Simulation summary

When trigonal HfZrCr4N6 [P3m1] (with the lattice vectors of HfZrTi4N6) is calculated with rSCAN (remark: doubtful), the density of states within about 0.4 eV of the Fermi level is 0.822 states/eV per atom.
When KAu2Br3 [Cmcm] is calculated with PET-OMAD-S (machine-learned potential) (remark: without LO-TO splitting), the highest zone-center phonon frequency is 242 cm-1.
We ran DFT-PBEsol on rhombohedral SnZrS2 [R-3m] and found that its theoretical band gap is 0.00 eV.
When monoclinic Y3Sc2AlN6 [Cm] (biaxially strained by +1.6% in the (100) plane) is calculated with DFT-r2SCAN, the theoretical band gap is 0.73 eV.
We ran optB88-vdW on orthorhombic La2ZnPbSi2 [Imm2] (remark: doubtful: it includes the strain energy of another functional's geometry) and found that its formation energy is -0.42 eV/atom.
We ran DFT-PBE on SnGeSb4S8 [Cm] and found that its mean distance from the S site to its first shell of neighbours is 2.769 Å.
When monoclinic Na3MnNi2O6 [C2/m] is calculated with PBE+U, the net magnetic moment is 0.00 μB/atom.
When tetragonal NaSr2SiI [P4mm] (-2% uniaxial deformation along [001]) is calculated with DFT-r2SCAN, the volume is 42.7 Å³/atom.
We ran DFT-r2SCAN on MgCdSnGeO6 [R3] (+3% biaxial strain in the (0001) plane, other dimensions held) and found that its mean distance to the nearest neighbour is 2.012 Å, its shortest distance from O to its first shell of neighbours is 1.928 Å and its longest distance from O to its first shell of neighbours is 2.129 Å.
We ran DFT-PBE on a two-dimensional (2D) nanosheet of In2SeS and found that its mean distance to the nearest neighbour is 2.611 Å, its height between the outermost atoms is 5.274 Å, its lattice constant a is 3.988 Å and its mean distance from the In site to its 4 nearest neighbours is 2.663 Å.
When NaLiAg2Se2 [P4mm] is calculated with DFT-PBEsol, the volume is 19.8 Å³/atom.
We ran PET-OMAD-S (machine-learned potential) on PbSnSe2 [R-3m] and found that its volume is 27.4 Å³/atom.
When cubic HfNiGe [F-43m] is calculated with DFT-r2SCAN, the lowest optical phonon at the zone centre (negative if imaginary) is 198.9 cm⁻¹.
We ran DFT-r2SCAN on Ti4Co7Ge3Si3 [R3m] and found that its formation energy is -0.57 eV/atom.
We ran DFT (LDA) on tetragonal Pb2HfZrO6 [P4/mmm] and found that its volume is 13.7 Å³/atom.
When monoclinic TaPt3Se8 [P2/m] (biaxially strained by +2.4% in the (100) plane) is calculated with DFT-r2SCAN (remark: doubtful: the average over energy may be far from the value at the Fermi level itself, and can even change the other way), the density of states within about 0.4 eV of the Fermi level is 0.352 states/eV per atom.